First-principles data

SbOBr (P4/nmm), sheet, 1 layer; r2SCAN+rVV10; VBM depth below vacuum: 7.0 eV
WMoS<sub>3</sub>Se (P3m1, trigonal), Se<sub>S</sub><sup>0</sup> (site 3 of 3), 24-atom simulation cell; DFT (PBE); calculated largest eigenvalue gap in the neighborhood of the Fermi level: 0.845 eV; calculated HOMO-LUMO energy gap ΔE<sub>HL</sub>: 0.845 eV
MnS (I-4m2, tetragonal), Ga<sub>Mn</sub>, 1/16 substitution; DFT (PBE); net spin magnetic moment per cell: 4 μB; largest atomic spin magnetic moment: 3.844 μB
PbBr<sub>2</sub> (100) (P4<sub>2</sub>/mnm, tetragonal), 10.6 Å thick; HSE06@PBE (remark: doubtful: the step to a band edge, which was taken from another method's bands, may not hold here); calculated E<sub>g</sub>: 3.3 eV [experimental value: bulk PbBr2 (Pnma): band gap = 4.23 eV (from exciton spectrum)]
LaY<sub>2</sub>Al<sub>3</sub>O<sub>9</sub> (P-3m1, trigonal); DFT (PBE); harmonic mean of the directional hole effective masses: 0.820 m_0
SnGeSi<sub>2</sub>O<sub>8</sub> (Cmm2, orthorhombic), V<sub>Si</sub><sup>0</sup> (site 1 of 2), 24-atom simulation cell; r2SCAN meta-GGA; average outward displacement of the defect's nearest neighbors: 0.132 Å; largest displacement magnitude among host-lattice atoms: 0.165 Å
Sn<sub>3</sub>V<sub>2</sub>O<sub>8</sub> (C2, monoclinic); rev-vdW-DF2; calculated E<sub>g</sub>: 2.0 eV
AlInPAs (Pm, monoclinic); SCAN; calculated E<sub>g</sub>: 1.5 eV
CuAl<sub>7</sub> (C2/m, monoclinic), V<sub>Al</sub><sup>0</sup> (site 2 of 4), Cu-rich limit, 32-atom supercell; PET-OMat-S (machine-learned potential); formation energy E<sub>f</sub>: 0.5 eV
InGa<sub>2</sub>As<sub>3</sub> (11-20) (P3m1, trigonal), 4.1 Å thick; optB88-vdW (remark: doubtful: it includes the strain energy of another functional's geometry); surface energy per unit area: 0.5 J/m^2
rock-salt AgCl (Fm-3m, cubic), S<sub>Cl</sub>, with 12.5% sulfur; DFT (PBE); length of lattice vector a: 5.624 Å; mean dopant–neighbour distance over the 6 closest atoms: 2.554 Å; volumetric strain based on volume per atom: 0.825 %
Hf2ZrC3 (P-3m1), (10-10) surface, 8.6 Å film; DFT (PBE); surface energy per unit area: 3.8 J/m^2
TaMoSe4 (P-6m2), neutral H interstitial, 24-atom cell, from the pure elements; DFT-LDA (remark: doubtful: it includes the strain energy of another functional's geometry); formation energy E<sub>f</sub>: -1.0 eV
HfGeSnSiO8 (I-4m2); MACE-MPA-0+D3(BJ) (machine-learned potential); formation energy from the elements: -2.4 eV per atom
Ga<sub>3</sub>Al<sub>2</sub>InSb<sub>6</sub> (Cm, monoclinic); r2SCAN meta-GGA; ρ<sub>calc</sub>: 6.322 g cm⁻³; average nearest-neighbour interatomic distance: 2.804 Å; length of lattice vector a: 6.296 Å; lattice parameter b: 16.75 Å; unit-cell parameter c: 6.230 Å; cell angle beta (conventional cell): 117.6 degrees
NaLi<sub>3</sub>H<sub>4</sub> (Pm-3m, cubic); PW91; ΔH<sub>mix</sub> relative to LiH (Fm-3m) and NaH (Fm-3m): 61.55 meV/atom
B1 RbCl (001), 9.8 Å thick; HSE06 hybrid DFT; VBM depth below vacuum: 6.9 eV
Cd<sub>4</sub>HgS<sub>5</sub> (Cm, monoclinic), V<sub>S</sub><sup>0</sup> (site 1 of 5), 30-atom simulation cell; DFT (PBEsol); calculated largest eigenvalue gap in the neighborhood of the Fermi level: 0.698 eV; calculated HOMO-LUMO energy gap ΔE<sub>HL</sub>: 0.698 eV
MgGeTiSnO<sub>6</sub> (R3, rhombohedral); PBEsol+U; cell volume per atom: 12 Å3/atom
MnCuInAl (110) (P4mm, tetragonal), 8.4 Å thick; DFT (PBE); magnetic moment per atom: 0.8 Bohr magnetons per atom
SnGe (P-3m1), P substituting for Ge, 1 in 18; r2SCAN meta-GGA; density of electronic states g(E) within roughly 0.4 eV on either side of the Fermi level: 0.223 states/eV per atom
TiNbCo<sub>4</sub> (F-43m, cubic), Cr<sub>Nb</sub>, 1/4 substitution; DFT (PBE); density of electronic states g(E) within roughly 0.4 eV on either side of the Fermi level: 1.511 states/eV per atom; spin polarisation near the Fermi level: -8.82 %; largest atomic spin magnetic moment: 2.514 μB
PdNiGe (P4/nmm, tetragonal), Ni<sub>Pd</sub><sup>0</sup>, supercell size: 24 atoms, reference: pure elements; r2SCAN+rVV10; formation energy E<sub>f</sub>: 0.8 eV
VCrO<sub>2</sub>Br<sub>2</sub>, two-dimensional structure; DFT (PBE); largest atomic spin magnetic moment: 2.475 μB